{"formula": "holmium orthoferrite (HoFeO3)", "xc": "Boltzmann equation in r2SCAN+U", "remark": "without scattering by spins", "ratio of the lattice thermal conductivity in r2SCAN+U at 300 K in the best direction to that in the worst": 1.14, "lattice thermal conductivity in r2SCAN+U at 300 K in the worst direction [W/(m K)]": 5.00, "mean lattice thermal conductivity at 300 K by the Boltzmann equation in r2SCAN+U [W/(m K)]": 5.40}
{"formula": "La1 Mo1 O3", "sg": "Pnma, no. 62", "xc": "Boltzmann equation in r2SCAN+U", "remark": "without scattering by spins", "ratio of the lattice thermal conductivity in r2SCAN+U at 300 K in the best direction to that in the worst": 1.07, "lattice thermal conductivity in r2SCAN+U at 300 K in the worst direction [W/(m K)]": 4.98, "mean lattice thermal conductivity at 300 K by the Boltzmann equation in r2SCAN+U [W/(m K)]": 5.21}
{"formula": "Mn1 O6 Te1 Zn1", "sg": "P-31c, no. 163", "xc": "Boltzmann equation in r2SCAN+U", "remark": "without scattering by spins", "ratio of the lattice thermal conductivity in r2SCAN+U at 300 K in the best direction to that in the worst": 2.04, "lattice thermal conductivity in r2SCAN+U at 300 K in the worst direction [W/(m K)]": 4.94, "mean lattice thermal conductivity at 300 K by the Boltzmann equation in r2SCAN+U [W/(m K)]": 8.35}
{"formula": "Ba1 Gd2 Ni1 O5", "sg": "Immm, no. 71", "xc": "Boltzmann equation in r2SCAN+U", "remark": "without scattering by spins", "ratio of the lattice thermal conductivity in r2SCAN+U at 300 K in the best direction to that in the worst": 1.63, "lattice thermal conductivity in r2SCAN+U at 300 K in the worst direction [W/(m K)]": 2.30, "mean lattice thermal conductivity at 300 K by the Boltzmann equation in r2SCAN+U [W/(m K)]": 2.98}
{"formula": "Mg1 Ni4 O8", "sg": "R-3m, no. 166", "xc": "Boltzmann equation in r2SCAN+U", "remark": "without scattering by spins", "ratio of the lattice thermal conductivity in r2SCAN+U at 300 K in the best direction to that in the worst": 4.59, "lattice thermal conductivity in r2SCAN+U at 300 K in the worst direction [W/(m K)]": 9.68, "mean lattice thermal conductivity at 300 K by the Boltzmann equation in r2SCAN+U [W/(m K)]": 32.86}
{"formula": "Mg2 Mn3 O8", "sg": "R-3m, no. 166", "xc": "Boltzmann equation in r2SCAN+U", "remark": "without scattering by spins", "ratio of the lattice thermal conductivity in r2SCAN+U at 300 K in the best direction to that in the worst": 1.62, "lattice thermal conductivity in r2SCAN+U at 300 K in the worst direction [W/(m K)]": 16.8, "mean lattice thermal conductivity at 300 K by the Boltzmann equation in r2SCAN+U [W/(m K)]": 23.75}
{"formula": "LuTiO3 perovskite", "xc": "Boltzmann equation in r2SCAN+U", "remark": "without scattering by spins", "ratio of the lattice thermal conductivity in r2SCAN+U at 300 K in the best direction to that in the worst": 1.24, "lattice thermal conductivity in r2SCAN+U at 300 K in the worst direction [W/(m K)]": 4.09, "mean lattice thermal conductivity at 300 K by the Boltzmann equation in r2SCAN+U [W/(m K)]": 4.49}
{"formula": "MnFeSiO4", "sg": "Pnma", "xc": "Boltzmann equation in r2SCAN+U", "remark": "without scattering by spins", "ratio of the lattice thermal conductivity in r2SCAN+U at 300 K in the best direction to that in the worst": 2.04, "lattice thermal conductivity in r2SCAN+U at 300 K in the worst direction [W/(m K)]": 2.31, "mean lattice thermal conductivity at 300 K by the Boltzmann equation in r2SCAN+U [W/(m K)]": 3.81}